Simulation summary

(101̄0)-oriented ZnMoN₂ surface in P6₃mc, no. 186 | the study of a molecule's splitting in DFT (r²SCAN, on a path from the gas that only a learned potential relaxed) (remark: on (10−10)) | E_a(H₂(g) dissociative adsorption, r2SCAN) 0 eV
(101̄0)-oriented Sc₄AsTe₃ surface in P6₃/mmc, no. 194 | r2SCAN meta-GGA (remark: on (10−10), with the saddle 0.03 eV below the gas) | E_a(H₂(g) dissociative adsorption, r2SCAN) 0 eV
(001)-oriented Ta₆Mo₅Fe surface in Immm, no. 71 | r2SCAN meta-GGA (remark: on the TaMo side of (001), with the saddle 0.51 eV below the gas) | E_a(H₂(g) dissociative adsorption, r2SCAN) 0 eV
(101)-oriented Sc₅O₇ surface in C2/m, no. 12 | r2SCAN meta-GGA (remark: on (101), nearest to Sc) | E_a(H₂(g) dissociative adsorption, r2SCAN) 0.001 eV
ScNbO2 in P21/m, (001) surface | r2SCAN meta-GGA (remark: on the Nb side of (001), with the saddle 0.69 eV below the gas) | E_a(H₂(g) dissociative adsorption, r2SCAN) 0 eV
(110)-oriented L21 Co₂MnAl surface | the study of a molecule's splitting in DFT (r²SCAN, on a path from the gas that only a learned potential relaxed) (remark: on (110)) | E_a(H₂(g) dissociative adsorption, r2SCAN) 0 eV
(101̄1)-oriented HfZr surface in P6̄m2, no. 187 | the study of a molecule's splitting in DFT (r²SCAN, on a path from the gas that only a learned potential relaxed) (remark: on the Zr side of (10−11)) | E_a(H₂(g) dissociative adsorption, r2SCAN) 0 eV
(100)-oriented La₃PBr₃ surface in I4₁32, no. 214 | r2SCAN meta-GGA (remark: on (100), nearest to Br) | E_a(H₂(g) dissociative adsorption, r2SCAN) 0.387 eV
Mg13Ag3 in P-6m2, (0001) surface | r2SCAN meta-GGA (remark: on the Mg3Ag side of (0001), next to Ag and Mg) | E_a(H₂(g) dissociative adsorption, r2SCAN) 0.776 eV | r2SCAN energy of H₂ fragments coadsorbed on neighboring sites -0.28 eV | r²SCAN transition state energy for dissociative chemisorption of H₂ 0.78 eV
(112)-oriented Mg₅Au₂ surface in Ibam, no. 72 | r2SCAN meta-GGA (remark: on (112), next to Au and Mg) | E_a(H₂(g) dissociative adsorption, r2SCAN) 0.74 eV | r2SCAN energy of H₂ fragments coadsorbed on neighboring sites -0.45 eV | r²SCAN transition state energy for dissociative chemisorption of H₂ 0.74 eV
(010)-oriented AgGeSiP₃ surface in Cm, no. 8 | r2SCAN meta-GGA (remark: on (010), nearest to Ge and P) | E_a(H₂(g) dissociative adsorption, r2SCAN) 0.136 eV | r²SCAN transition state energy for dissociative chemisorption of H₂ 0.14 eV
(101)-oriented Ti₃CSb surface in Imma, no. 74 | r2SCAN meta-GGA (remark: on the Ti3C2 side of (101), with the saddle 0.40 eV below the gas) | E_a(H₂(g) dissociative adsorption, r2SCAN) 0 eV
AgSbTe in C2/m, (100) surface | r2SCAN meta-GGA (remark: on (100), next to Sb and Te) | E_a(H₂(g) dissociative adsorption, r2SCAN) 1.263 eV | r2SCAN energy of H₂ fragments coadsorbed on neighboring sites 1.11 eV | r²SCAN transition state energy for dissociative chemisorption of H₂ 1.26 eV
(112)-oriented CuAu-I ordered InGaAs₂ surface in P4̄m2, no. 115 | r2SCAN meta-GGA (remark: on (112), next to As and Ga) | E_a(H₂(g) dissociative adsorption, r2SCAN) 0.89 eV | r2SCAN energy of H₂ fragments coadsorbed on neighboring sites -0.08 eV | r²SCAN transition state energy for dissociative chemisorption of H₂ 0.89 eV
(111)-oriented Y₃In₅ surface in Cmcm, no. 63 | r2SCAN meta-GGA (remark: on (111), with the saddle 0.08 eV below the gas) | E_a(H₂(g) dissociative adsorption, r2SCAN) 0 eV
(201̄)-oriented Sc₄SnO surface in C2/c, no. 15 | r2SCAN meta-GGA (remark: on (20−1), with the saddle 0.14 eV below the gas) | E_a(H₂(g) dissociative adsorption, r2SCAN) 0 eV
(112)-oriented CsHgTl₃ surface in I4mm, no. 107 | r2SCAN meta-GGA (remark: on the Tl side of (112), next to Cs, Hg and Tl) | E_a(H₂(g) dissociative adsorption, r2SCAN) 0.915 eV | r²SCAN transition state energy for dissociative chemisorption of H₂ 0.92 eV | r2SCAN energy of H₂ fragments coadsorbed on neighboring sites 0.45 eV
InAsS in P21/m, (100) surface | r2SCAN meta-GGA (remark: on (100), next to As and In) | E_a(H₂(g) dissociative adsorption, r2SCAN) 1.585 eV | r2SCAN energy of H₂ fragments coadsorbed on neighboring sites 1.27 eV | r²SCAN transition state energy for dissociative chemisorption of H₂ 1.58 eV
(112̄1)-oriented TmMgAu surface in P6̄2m, no. 189 | r2SCAN meta-GGA (remark: on the TmAu side of (11−21), with the saddle 0.08 eV below the gas) | E_a(H₂(g) dissociative adsorption, r2SCAN) 0 eV
(110)-oriented La₆Mg₂₂Al surface in Fm3̄m, no. 225 | r2SCAN meta-GGA (remark: on the La2Mg10Al side of (110), with the saddle 0.07 eV below the gas) | E_a(H₂(g) dissociative adsorption, r2SCAN) 0 eV
ErCoGe2 in Cmcm, (131) surface | r2SCAN meta-GGA (remark: on (131), with the saddle 0.61 eV below the gas) | E_a(H₂(g) dissociative adsorption, r2SCAN) 0 eV
(100)-oriented SrCa₂Ti₂O₇ surface in Cmc2₁, no. 36 | r2SCAN meta-GGA (remark: on (100), nearest to Ca and O) | E_a(H₂(g) dissociative adsorption, r2SCAN) 0.102 eV | ΔE‡_diss(H₂*, r²SCAN) 0.21 eV | r²SCAN transition state energy for dissociative chemisorption of H₂ 0.10 eV
(010)-oriented Y₂Ir₃Ge₅ surface in Ibam, no. 72 | r2SCAN meta-GGA (remark: on (010), next to Ge) | E_a(H₂(g) dissociative adsorption, r2SCAN) 0.16 eV | ΔE‡_diss(H₂*, r²SCAN) 0.40 eV | r²SCAN transition state energy for dissociative chemisorption of H₂ 0.16 eV | r2SCAN energy of H₂ fragments coadsorbed on neighboring sites -0.68 eV
(101̄1)-oriented Ni₄Ga₃Si surface in R3, no. 146 | r2SCAN meta-GGA (remark: on the second side of (10−11), with the saddle 0.11 eV below the gas) | E_a(H₂(g) dissociative adsorption, r2SCAN) 0 eV